First-principles data

(111) intrinsic stacking fault in a zinc-blende Cd0.75Hg0.25Te random alloy, no segregation by PBEsol on r2SCAN geometries (remark: the same calculation in r2SCAN missed its lab check) -> fault energy 15.2 mJ/m²